DFT results

r2SCAN meta-GGA run on Zr2TeSe in Imma finished: V/N = 25 Å³/atom
Hartree-Fock run on Cd2SrWO6 in C2/m finished: V/N = 14 Å³/atom
GFN1-xTB (tight binding) run on Ga2AlAs3 in I-4m2, at 1.5 GPa finished: V/N = 23 Å³/atom
PET-OMAD-S (machine-learned potential) run on Sc4TiVNi6 in C2/m, at 10 GPa finished: V/N = 13 Å³/atom
r2SCAN+rVV10 run on CaRhAg in Imma finished: V/N = 19 Å³/atom
SOGGA run on KRbLaYTe4 in P2/m, -1.6% biaxial strain in the (001) plane finished: V/N = 36 Å³/atom
LC-ωPBE run on ordered Cs1.5Rb0.5AgBi in Pm finished: V/N = 42 Å³/atom
HSE06+D3 run on ZrMoWO8 in P3m1 (remark: doubtful: two programs disagree under rVV10) finished: V/N = 17 Å³/atom